First-principles data

OH-terminated amorphous SiO₂ (4.1 OH nm⁻²), reaction [C2H3O2]* + MoCl5 → Cl* + [C2H3O2]MoCl4 at a full inhibitor layer of acetic acid (bound by AcOH + OH* → C2H3O2* + H2O; 3.4 per nm²), supercell area of 1.45 nm²
functional: optB88-vdW//r2SCAN+rVV10
remark: not checked against measurements; from a constrained structure, not a true saddle; one patch of a glass that a learned potential made; the slab has a lower form
ETS − E(separated reactants): 0.45 eV
activation barrier relative to the adsorbed state: 1.66 eV

thermal ALD of NiSi on Ni/Si-terminated NiSi(111) from Ni(dmap)2, then SiCl4, then H2, doses: 10 Pa for 2 s then 100 Pa for 10 s then 100 Pa for 10 s, with 5 s purges, dmap: 1-dimethylamino-2-propoxide
functional: a mean-field microkinetic model on r2SCAN+rVV10//rev-vdW-DF2 (worse than guessing on published processes)
remark: this model missed its lab check; the precursor already loosens a ligand as it lands; the model has no sink for the precursor's carbon, so any that stays limits growth; saturation is unsure, as dense layers rebuild the surface; no growth of NiSi, with solid Si3N4 favoured; that may be false, as this functional puts deposition too far uphill
net areal density of Ni atoms added per cycle at 100 °C: 0.00 atoms/nm²
net areal density of Si atoms added per cycle at 100 °C: 0.00 atoms/nm²

Ru self-diffusion along the coincidence interface of Ru(0001) with β-Si3N4(0001), domain-matched at 25:3 surface unit cells, 30° twist, Si₃N₄ carrying strains of 2.6% and 2.6%
functional: DFT (PBEsol)
remark: the same calculation in r2SCAN missed its lab check; an idealized interface
V_Ru migration barrier along [2-1-10]: 2.20 eV
V_Ru migration barrier along [01-10]: 2.20 eV

bromine-terminated silicon (111) with one Si-Br bond per top-layer atom, etch step (*Si)3SiBr + HF(g) → (*Si)3SiF + HBr(g) (HF replacing Br), in-plane cell area of 1.15 nm²
functional: r2SCAN+rVV10
length of the new silicon–fluorine bond in the reaction product: 1.61 angstrom

a free-standing (100) film of 6 cation layers cut from polar orthorhombic (Pca21) Hf0.5Zr0.5O2, polar axis c, Hf and Zr in alternate planes, with 1 NH3 taken up on each face per 26 Å² cell
functional: one-shot HSE06 on r2SCAN+rVV10 orbitals and geometries
remark: not checked against measurements; sensitive to the arrangement of H
ionization energy shift with respect to the bare film (referenced to the bulk band edge, average of both faces): -1.19 eV

GaN (P6₃mc), wurtzite phase, strained uniaxially along the (0001) normal, zero transverse strain
functional: DFT (r2SCAN)
remark: on a k-mesh that may miss the band edges
theoretical band gap at 0% tensile strain: 2.31 eV
theoretical band gap at 1.2% tensile strain: 2.18 eV
theoretical band gap at 3% tensile strain: 1.98 eV
theoretical band gap at 6% tensile strain: 1.64 eV
theoretical band gap at 9% tensile strain: 1.30 eV
theoretical band gap at 12% tensile strain: 1.02 eV

polar orthorhombic HfO₂ (space group 29) with cation-site La at 6.25% and compensating O vacancies on 1.56% of the O sublattice, (111) thin film under -1% epitaxial strain, equal biaxial, one Hf₃₀La₂O₆₃ SQS supercell, single-domain, Cartesian 1 along the longest lattice vector of the polar cell, 3 along +P with fluorite as the zero of polarization
functional: DFT (r2SCAN)
remark: not checked against measurements
C11: 372 GPa
C22: 378 GPa
C33: 386 GPa
C23: 129 GPa
C13: 117 GPa
C12: 146 GPa

InGaZnO4 (R3m) with W on 25% of the Ga sites (3.1×10²¹ cm⁻³), crystal with Ga and Zn in separate layers, periodic array of neutral dopants, at the undoped r2SCAN lattice, site symmetry m, no spin-orbit coupling
functional: TASK on r2SCAN geometries
remark: not checked against measurements; another form is close in energy, and other methods may prefer it; dopant states pin the Fermi level, so the carrier count is an estimate
doping-induced shift of the lowest majority-spin CBM sublevel: -0.631 eV
spectral weight of the lowest-energy component of the split conduction band edge Ec for majority-spin electrons: 56 %
shift of the second-lowest majority-spin component of the split CBM relative to the undoped CBM: 0.494 eV
spectral weight of the second-lowest level into which the conduction band edge splits (majority spin): 11 %
shift on doping of the third-lowest level into which the conduction band edge splits (majority spin): 0.841 eV
spectral weight of the third-lowest level into which the conduction band edge splits (majority spin): 28 %

phosphorus–mercury neutral-atom pair in isolation, head-on approach along the lowest potential curve found, at the stated c.m. energy
functional: scalar-relativistic LDA
remark: not checked against measurements
distance of closest approach at 1 eV: 1.926 angstrom
distance of closest approach at 3 eV: 1.785 angstrom
distance of closest approach at 10 eV: 1.569 angstrom
distance of closest approach at 30 eV: 1.334 angstrom
distance of closest approach at 100 eV: 1.064 angstrom
distance of closest approach at 300 eV: 0.833 angstrom

low-density a-InGaZnO₄ (ρ = 5.53 g/cm³), Zn atom (neighbours O at 1.98, 2.03 and 2.09 Å; H at 1.71 Å; nearest metal Zn at 3.02 Å; 1.71 Å from the defect) at an O vacancy holding one H (charge -1; as H on metal; the missing O was bonded to 1 In, 1 Ga and 1 Zn; nearest metals Zn at 1.8 Å, In at 2.4 Å, Ga at 2.8 Å, In at 2.9 Å and Zn at 3.0 Å)
functional: DFT (r2SCAN)
remark: such values missed their lab check; a learned potential made the glass; metals trap two of the electrons, and in HSE06 such forms are almost never as stable as charge +1; includes a lasting rearrangement of the glass
⁶⁷Zn NQCC (C_Q): 14.2 MHz
EFG asymmetry parameter η: 0.82

aqueous C3H12N2²⁺, singlet, protonated at amine N ×2; ligand, in any protonation state: 1,3-diaminopropane
functional: B3LYP-D4/C-PCM with 12 explicit outer waters
remark: a structure keeps a stray imaginary mode
average number of hydrogen bonds donated to outer-sphere water molecules: 5.3
mean H-bond count with outer waters (solute as acceptor): 0.0

gas-phase reaction Hf(MeCp)2Me(OMe) → Hf(MeCp)2HMe + HCHO
functional: transition-state theory on r2SCAN-D4//PBE0-D3(BJ)
remark: not checked against measurements; the saddle lies below the separated products
lg(k∞/s⁻¹) at T = 200 °C: -13.6
lg(k∞/s⁻¹) at T = 300 °C: -9.0
lg(k∞/s⁻¹) at T = 400 °C: -5.7

gas-phase reaction Mg(OEt)2 → Mg(OEt) + OEt
functional: a collision-limit estimate on r2SCAN-D4//PBE0-D3(BJ)
remark: not checked against measurements
log10 of an upper bound on the high-pressure rate constant in s⁻¹ at 200 °C: -21.0
log10 of an upper bound on the high-pressure rate constant in s⁻¹ at 300 °C: -14.0
log10 of an upper bound on the high-pressure rate constant in s⁻¹ at 400 °C: -9.0

amorphous Si3N4 with 4.3 NH2 and 4.3 NH per nm², reaction MoOF4 → MoOF3* + F* at a full inhibitor layer of acetylacetone (enol) (bound by Hacac + NH2* → C5H7O2* + NH3; 3.4 per nm²), less one molecule per cell,, 1.16 nm² cell, gas at 10 Pa
functional: transition-state theory on r2SCAN+rVV10
remark: not checked against measurements; an unconfirmed saddle; its edge-sharing tetrahedra may be unusually reactive; one patch of a glass that a learned potential made; other bonds change too; the slab has a lower form; with estimated vibrations
log10(net TOF / s⁻¹) at 250 °C, without competing reactions: -9.3
log10(net TOF / s⁻¹) at 400 °C, without competing reactions: -7.7
log10(net TOF / s⁻¹) at 550 °C, without competing reactions: -6.7

oxygen vacancy (V_O) in the vicinity of the GeO₂/Ge(001) interface, 0.6 Å into the amorphous GeO2 from interface 1, total charge 0, reaction: Ge-Ge + H2O → Ge-OH + H-Ge
functional: r2SCAN+rVV10
remark: one path at one site in one model; an end point may not be fully relaxed; may include a change elsewhere in the stack; not checked against measurements
transition-state energy relative to the isolated neutral site and gas-phase H₂O: 0.24 eV
ΔEFS vs. neutral site + H₂O(g): -0.73 eV

clean (100) surface of TiN, bis(ethylcyclopentadienyl)ruthenium adsorbed on a full inhibitor layer of dichlorodimethylsilane (bound by SiMe2Cl2 → SiC2H6Cl* + Cl*; 1.7 per nm²), less one molecule per cell,, supercell area of 1.78 nm²
functional: r2SCAN+rVV10
remark: not checked against measurements
molecular adsorption energy (negative if bound): -1.40 eV

Si–H oxidation reaction of SiHF₂-H with the HO₂⁻ ion in aqueous solution, multistep oxidation in 1 M etchant with 3 extra explicit solvent waters
functional: ωB97M-V/SMD//B3LYP-D4
remark: this method missed its lab check; probably too high, as this functional overestimates saddles with a long O-O bond
electronic energy of the fifth transition state relative to the separated reactants (H-O forms, Si-H breaks, O-O breaks and H transfer): -25.5 kJ/mol

Os (P6₃/mmc), 1/3[-12-10](10-10) slip, 3% compressive strain normal to the plane, including the work done against the constant normal stress
functional: LDA on r2SCAN geometries
remark: not checked against measurements
unstable stacking fault energy γ_usf with in-plane relaxation also allowed: 2033 mJ/m²

an isolated pair of neutral Co and Ba atoms, lowest electronic state found
functional: scalar-relativistic r2SCAN
HOMO eigenvalue at an interatomic distance of 0.7 Å: -1.85 eV
HOMO eigenvalue at an interatomic distance of 0.8 Å: -2.12 eV
HOMO eigenvalue at an interatomic distance of 0.9 Å: -2.41 eV
HOMO eigenvalue at an interatomic distance of 1 Å: -2.61 eV
HOMO eigenvalue at an interatomic distance of 1.1 Å: -2.68 eV
HOMO eigenvalue at an interatomic distance of 1.2 Å: -2.66 eV

the aqueous cleavage of the Sn-O bond of Sn(OH)3-OIn(OH)2(H2O) (a cluster model of an oxide of In, Ga, Zn or Sn, such as IGZO or ITO) by H2O2 (keeping its O-O bond), 3 further explicit waters, etchant at 1 mol/L, a path on which the metal first binds the new group
functional: ωB97M-V/C-PCM//B3LYP-D4
remark: this method missed its lab check; includes the metal's uptake of water; the metal may hold too few waters; forms with a further bridge, which can be much lower, were left out
Gibbs free energy of the reactant complex relative to the separated reactants at 25 °C: -85.6 kJ/mol
Gibbs energy of activation Δ‡G for TS1 measured from the isolated reactants (formation of the Sn-O bond, 25 °C): -74.3 kJ/mol
Gibbs free energy of the first intermediate (bond intact, new non-water ligand on the metal) relative to the separated reactants at 25 °C: -98.2 kJ/mol
ΔG(separated reactants → Int2) at 25 °C, with the bond still intact and a new ligand other than water on the metal: -97.2 kJ/mol
G(TS3, Sn-O breaking) − ΣG(isolated reactants) at 25 °C: -57.4 kJ/mol
product-complex free energy at 25 °C, referenced to the free reactants: -56.2 kJ/mol

Pd (Fm-3m), tensile axis ∥ [110], all other σij = 0
functional: DFT (r2SCAN)
remark: a lower, probably false magnetic state was set aside; run without spin, though a magnetic state lies lower at the highest stress
stored elastic energy at 12.5% elongation: 30.7 meV/atom

amorphous 1:1:4 indium-gallium-zinc oxide, Zn atom (with a share of the trapped electrons; neighbours O at 1.98, 2.00 and 2.02 Å; nearest metal Zn at 2.52 Å; 1.86 Å from the defect) at an O vacancy (charge 0; the missing O was bonded to 4 Zn; nearest metals Zn at 1.5 Å, Zn at 1.8 Å, Zn at 1.9 Å, Zn at 3.2 Å and Zn at 3.3 Å)
functional: LAK ΔSCF on r2SCAN geometries
remark: not checked against measurements; a learned potential made the glass
XPS chemical shift ΔEb of the Zn 2p level relative to its mean in the defect-free film: -0.16 eV

palladium–thallium neutral-atom pair in isolation, lowest-lying state found, measured from the free-atom dissociation limit
functional: scalar-relativistic ωB97M-V
remark: not checked against measurements
pair interaction energy at an interatomic distance of 0.9 Å: 485.5 eV
pair interaction energy at an interatomic distance of 1 Å: 309.1 eV

wet-etch reaction in which aqueous HF₂⁻ breaks the Si-Si bond of silicon modeled as a Si(OH)₂F-SiH₃ cluster, explicit solvation by 3 further H2O, 1 mol dm⁻³ etchant, by an associative mechanism
functional: LC-ωPBE-D3(BJ)/SMD//B3LYP-D4
remark: this method missed its lab check
effective activation Gibbs energy at 25 °C (maximum rise above the lowest preceding minimum, reactants included): 87.3 kJ/mol
log10 of the pseudo-first-order Eyring rate constant per bond in s⁻¹ at 25 °C and 1 mol/L etchant: -2.5